First-principles data

1. Sr2LaCoMnO7 [#107], F on the O site (next to 1 Co and 1 Mn), 1 out of 28: HSE06 hybrid DFT (remark: doubtful: it includes the strain energy of another functional's geometry) substitution energy E_sub -2.5 eV
2. Cu2C3S3 [#2], Be on the Cu site (site 2 of 3), 1 out of 8: MS1 (remark: doubtful: it includes the strain energy of another functional's geometry) substitution energy E_sub -0.7 eV
3. Sr3AsP [#156]: r2SCAN meta-GGA calculated E_gap 0.9 eV
4. NbRu2Al [Fm-3m], Sb substituting for Ru, 6.25% Sb: GGA-PBEsol near-Fermi-level density of states (DOS, window half-width ≈ 0.4 eV) 0.449 states/eV per atom
5. nickel germanide [#129]: r²SCAN+rVV10 near-Fermi-level density of states (DOS, window half-width ≈ 0.4 eV) 0.319 states/eV per atom
6. Co4PdNi3 [#12]: r2SCAN meta-GGA enthalpy of formation 0.0 eV per atom
7. Y5N [#166], P on the N site, 1 out of 4: MACE-MPA-0 (machine-learned potential) substitution energy E_sub 1.1 eV
8. Sr2Pd2SiGe5 [#38]: PET-MAD-S 1.6 (machine-learned potential) mean atomic volume 20 Å³ per atom
9. HPbSeBr [#12], neutral Se antisite on the Pb site, relative to the pure elements, supercell of 24 atoms: r²SCAN+rVV10 formation energy E_f 1.9 eV
10. RhAgF6 [#148]: MS-B86bl near-Fermi-level density of states (DOS, window half-width ≈ 0.4 eV) 0.532 states/eV per atom, spin polarization near the Fermi level -63.65 %, maximum site-projected spin moment 0.801 Bohr magnetons
11. Sc4AsS2 [P21/m], Ge substituting for As, 1 in 4: GGA-PBEsol (remark: doubtful: it relaxed to a cell whose proportions differ from the given one's by over 8%) substitution energy E_sub 0.8 eV
12. Pb4S3Te [#6], neutral Te self-interstitial, relative to the pure elements, supercell of 32 atoms: MACE-MPA-0 (machine-learned potential) (remark: doubtful: it includes the strain energy of another functional's geometry) formation energy E_f 2.0 eV